Simulation summary

Compound, Case, Functional, Remark, Result
amorphous oxide with a metal composition of In:Ga:Zn = 1:3:6, "Zn atom (bonded to 4 O at 1.97 to 2.02 Å), defect-free, quenched sample 2", LAK on r²SCAN geometries, such values missed their lab check; a learned potential made the glass, ⁶⁷Zn C_Q 17.3 MHz
amorphous In-Ga-Zn oxide (In:Ga:Zn = 5:1:6), "Zn atom (bonded to 5 O; 3.93 Å from the defect) at interstitial H (charge -1; as a hydroxyl; nearest metals Zn at 2.4 Å, Ga at 2.5 Å, Zn at 2.6 Å, In at 2.8 Å and In at 3.0 Å)", HSE06 on r²SCAN geometries, "such values missed their lab check; a learned potential made the glass; it may ionize in a larger cell; metals trap two of the electrons, and in HSE06 such forms are almost never as stable as charge +1", ⁶⁷Zn C_Q -14.3 MHz
amorphous oxide with a metal composition of In:Ga:Zn = 5:1:3, "Zn atom (bonded to 4 O; 3.46 Å from the defect) at interstitial H (charge -1; as a hydroxyl; nearest metals Zn at 2.4 Å, In at 2.5 Å, In at 2.6 Å, In at 2.9 Å and In at 3.1 Å)", r2SCAN, "such values missed their lab check; a learned potential made the glass; it may ionize in a larger cell; metals trap two of the electrons, and in HSE06 such forms are almost never as stable as charge +1; includes a lasting rearrangement of the glass", ⁶⁷Zn C_Q -15.6 MHz; η_Q 0.50
amorphous InGaZnO4 of low density (5.53 g/cm³), "Zn atom (bonded to 4 O; 2.39 Å from the defect) at interstitial H (charge -1; as a hydroxyl; nearest metals Zn at 2.4 Å, Zn at 2.6 Å, In at 2.8 Å, Zn at 3.2 Å and In at 3.3 Å)", HSE06 on r²SCAN geometries, "such values missed their lab check; a learned potential made the glass; metals trap two of the electrons, and in HSE06 such forms are almost never as stable as charge +1", ⁶⁷Zn C_Q 12.9 MHz